Bi_N at the (11-20) prismatic stacking fault in AlN (P63mc, no. 186) (fault vector 1/2[1-101], defect charge q = 0) was studied in r²SCAN, where its Bader charge of Bi (on the site nearest the fault plane) equals -2.09 e, its distance from Bi to its nearest atom (on the site nearest the fault plane) equals 2.404 Å, its Bader charge of Bi (far from the fault) equals -2.13 e, its distance from Bi to its nearest atom (far from the fault) equals 2.398 Å and its relaxation volume (far from the fault) equals 25.9 Å³.
Within DD-PBE0 on HSE06 geometries, a F_O center in cubic Y2O3 (Ia-3, no. 206) (charge 0, spin 1/2, about C1 symmetry, nucleus: Y with 5 O at 2.21 to 2.37 Å and 1 F at 2.60 Å, with the most spin) (remark: hardly checked against measurements for such a metal; this charge is never the stable one; the orbital term is left out, and may be large; the isotropic part lacks core polarization) is found to have an isotropic ⁸⁹Y hyperfine coupling a of -67.9 MHz and an axial ⁸⁹Y hyperfine coupling b (A∥ = a + 2b) of -3.04 MHz.
Pt(MeCp)(CH3)3 adsorbed on Si-terminated PtSi(011) (axes b < a < c) was studied in detailed balance with unit sticking on rev-vdW-DF2 (remark: this method missed its lab check on binding energies), where its log10 of the desorption rate constant in s⁻¹ (200 °C) equals 8.1, its log10 of the desorption rate constant in s⁻¹ (300 °C) equals 9.8 and its log10 of the desorption rate constant in s⁻¹ (400 °C) equals 11.0.
A Ca_i center in c-Si (spin magnetic moments of 0 and 1 μB in charge states +2 and +1, respectively) was studied in HSE (remark: such energies were too low in their lab check), where its vertical emission energy if radiative (electron capture at charge +2) equals 0.23 eV, its vertical photoionization energy (electron release from charge +1) equals 0.27 eV, its vertical emission energy if radiative (hole capture at charge +1) equals 0.87 eV and its vertical photoionization energy (hole release from charge +2) equals 0.91 eV.
Within RPBE ΔSCF on r²SCAN+rVV10 geometries, a C atom (bonded to O, and to 3 Rh of the surface) of intact adsorbed CO on bare Rh(111) surface (θ = 1.01 nm⁻²) (remark: not checked against measurements) is found to have a core-level C 1s binding-energy shift (relative to C bonded to O in gaseous CO, after adding the adsorbate-free surface's work function) of -5.95 eV.
InGaZnO4 (R3m) with W on 11.1% of the In sites (1.4×10²¹ cm⁻³) (crystal with Ga and Zn in separate layers, periodic array of neutral dopants, at the undoped r2SCAN lattice, site symmetry m, no spin-orbit coupling) was studied in r²SCAN (remark: not checked against measurements; its carriers are neither clearly free nor bound), where its mean energy of the minority-spin W d level in the conduction band (above the valence band edge) equals 4.69 eV, its bottom of the minority-spin W d level in the conduction band (above the valence band edge) equals 4.27 eV, its top of the minority-spin W d level in the conduction band (above the valence band edge) equals 5.29 eV, its filling of the minority-spin W d level in the conduction band equals 0.0 % and its share on W of the minority-spin W d level in the conduction band equals 55 %.
Within r²SCAN with HSE06 band edges, a Sb_Hf center in HfZrO4 (Cmmm, no. 65) (remark: the host's gap may be too narrow; this method missed its lab check) is found to have a transition level above valence band (+1/-1) of 3.35 eV and a transition level below conduction band (+1/-1) of 1.94 eV.
Within r²SCAN+rVV10, wurtzite AlN with Mg on 8.33% of the cation sites and Hf on 8.33% of the cation sites (stress-free, one quasi-random Al40Mg4Hf4N48 cell, uniform polarization reversal through the layered hexagonal structure) (remark: not checked against measurements) is found to have a switching barrier of 150.0 meV per formula unit, an energy of the reversed state relative to the start, with the dopants left in place of 4.2 meV per formula unit and a spontaneous polarization (half the charge switched along c) of 124.1 μC/cm².